DFT results

r2SCAN+rVV10 run on initially bare Au(100), after adsorbing 17.8 H per nm², 1.34 nm² cell (remark: a rebuilt layer, which a real surface needn't reach) finished: mean Bader charge before the modification (surface Au bonded to 1 H of the added atoms) = 0.00 e, mean Bader charge after the modification (surface Au bonded to 1 H of the added atoms) = 0.02 e, mean length of the intact back bonds to Au before the modification (surface Au bonded to 1 H of the added atoms) = 2.894 Å, mean length of the intact back bonds to Au after the modification (surface Au bonded to 1 H of the added atoms) = 2.892 Å
r2SCAN+rVV10 run on initially bare ZrN(100) with 9.5 N per nm² removed and 3 F put in place of each, 0.84 nm² cell (remark: a rebuilt layer, which a real surface needn't reach; its electronic state is in doubt) finished: mean Bader charge before the modification (lifted surface Zr bonded to 6 F of the added atoms) = 2.00 e, mean Bader charge after the modification (lifted surface Zr bonded to 6 F of the added atoms) = 2.86 e
r2SCAN+rVV10 run on GaN (0001) slab carrying 0.75 F per top Ga plus 5.7 adsorbed HF per nm², 1.05 nm² cell (remark: a rebuilt layer, which a real surface needn't reach; the polar slab has an unscreened field) finished: mean Bader charge before the modification (surface Ga bonded to 1 F of the added atoms) = 1.77 e, mean Bader charge after the modification (surface Ga bonded to 1 F of the added atoms) = 1.82 e, mean length of the intact back bonds to F, N before the modification (surface Ga bonded to 1 F of the added atoms) = 1.960 Å, mean length of the intact back bonds to F, N after the modification (surface Ga bonded to 1 F of the added atoms) = 1.988 Å
r2SCAN+rVV10 run on initially bare Rh(100), after adsorbing 13.9 Br per nm², 1.15 nm² cell (remark: a rebuilt layer, which a real surface needn't reach; its electronic state is in doubt) finished: mean Bader charge before the modification (surface Rh bonded to 2 Br of the added atoms) = -0.04 e, mean Bader charge after the modification (surface Rh bonded to 2 Br of the added atoms) = 0.16 e, mean length of the intact back bonds to Rh before the modification (surface Rh bonded to 2 Br of the added atoms) = 2.644 Å, mean length of the intact back bonds to Rh after the modification (surface Rh bonded to 2 Br of the added atoms) = 2.645 Å
r2SCAN+rVV10 run on HBr/α-Al2O3(1-102) adsorption system (8.2 molecules nm⁻², initially clean surface), 1.22 nm² cell (remark: a rebuilt layer, which a real surface needn't reach) finished: mean Bader charge before the modification (surface O bonded to 1 H of the added atoms) = -1.71 e, mean Bader charge after the modification (surface O bonded to 1 H of the added atoms) = -1.54 e, mean length of the intact back bonds to Al before the modification (surface O bonded to 1 H of the added atoms) = 1.870 Å, mean length of the intact back bonds to Al after the modification (surface O bonded to 1 H of the added atoms) = 1.955 Å
r2SCAN+rVV10 run on hydroxylated MgO(111) with 13.1 of its 13.1 bridging OH groups per nm² replaced by Br, 0.92 nm² cell (remark: a rebuilt layer, which a real surface needn't reach) finished: mean Bader charge before the modification (surface Mg bonded to 3 Br of the added atoms) = 1.75 e, mean Bader charge after the modification (surface Mg bonded to 3 Br of the added atoms) = 1.73 e, mean length of the intact back bonds to O before the modification (surface Mg bonded to 3 Br of the added atoms) = 2.102 Å, mean length of the intact back bonds to O after the modification (surface Mg bonded to 3 Br of the added atoms) = 2.021 Å
r2SCAN+rVV10 run on a rearranged form of bare monoclinic HfO2(001), after adsorbing 11.4 HBr per nm², 1.05 nm² cell (remark: a rebuilt layer, which a real surface needn't reach) finished: mean Bader charge before the modification (lifted surface Hf bonded to 4 Br of the added atoms) = 2.65 e, mean Bader charge after the modification (lifted surface Hf bonded to 4 Br of the added atoms) = 2.44 e, mean length of the intact back bonds to O before the modification (lifted surface Hf bonded to 4 Br of the added atoms) = 1.927 Å, mean length of the intact back bonds to O after the modification (lifted surface Hf bonded to 4 Br of the added atoms) = 2.183 Å
r2SCAN+rVV10 run on initially clean β-Si3N4(10-10) with 4.5 H/nm² adsorbed, 1.32 nm² cell (remark: a rebuilt layer, which a real surface needn't reach) finished: mean Bader charge before the modification (surface N bonded to 1 H of the added atoms) = -2.28 e, mean Bader charge after the modification (surface N bonded to 1 H of the added atoms) = -2.04 e, mean length of the intact back bonds to Si before the modification (surface N bonded to 1 H of the added atoms) = 1.614 Å, mean length of the intact back bonds to Si after the modification (surface N bonded to 1 H of the added atoms) = 1.695 Å
r2SCAN+rVV10 run on initially bare Pd(111), after adsorbing 30.5 F per nm², 0.79 nm² cell (remark: a rebuilt layer, which a real surface needn't reach; its electronic state is in doubt; r2SCAN+rVV10's magnetism here may be an artefact) finished: mean Bader charge before the modification (lifted surface Pd bonded to 4 F of the added atoms) = -0.04 e, mean Bader charge after the modification (lifted surface Pd bonded to 4 F of the added atoms) = 1.12 e, mean length of the intact back bonds to Pd before the modification (lifted surface Pd bonded to 4 F of the added atoms) = 2.751 Å, mean length of the intact back bonds to Pd after the modification (lifted surface Pd bonded to 4 F of the added atoms) = 2.934 Å
r2SCAN+rVV10 run on initially clean, unterminated 4H-SiC(11-20) after adsorbing 7.5 nm⁻² of O, 1.07 nm² cell (remark: a rebuilt layer, which a real surface needn't reach) finished: mean Bader charge before the modification (surface Si bonded to 1 O of the added atoms) = 2.84 e, mean Bader charge after the modification (surface Si bonded to 1 O of the added atoms) = 2.76 e, mean length of the intact back bonds to C before the modification (surface Si bonded to 1 O of the added atoms) = 1.876 Å, mean length of the intact back bonds to C after the modification (surface Si bonded to 1 O of the added atoms) = 1.865 Å
r2SCAN+rVV10 run on H-covered Nb(110) at a coverage of 1.1 H atoms/nm², starting from the clean surface, 0.92 nm² cell finished: mean Bader charge before the modification (surface Nb bonded to 1 H of the added atoms) = -0.10 e, mean Bader charge after the modification (surface Nb bonded to 1 H of the added atoms) = 0.13 e, mean length of the intact back bonds to Nb before the modification (surface Nb bonded to 1 H of the added atoms) = 2.827 Å, mean length of the intact back bonds to Nb after the modification (surface Nb bonded to 1 H of the added atoms) = 2.842 Å
r2SCAN+rVV10 run on clean CoSi2(111) (Si-Co-Si trilayer at the surface) after uptake of 16.4 N/nm², 1.10 nm² cell (remark: a rebuilt layer, which a real surface needn't reach; r2SCAN+rVV10's magnetism here may be an artefact) finished: mean Bader charge before the modification (surface Co bonded to 1 N of the added atoms) = -1.02 e, mean Bader charge after the modification (surface Co bonded to 1 N of the added atoms) = -0.43 e, mean length of the intact back bonds to Si before the modification (surface Co bonded to 1 N of the added atoms) = 2.298 Å, mean length of the intact back bonds to Si after the modification (surface Co bonded to 1 N of the added atoms) = 2.291 Å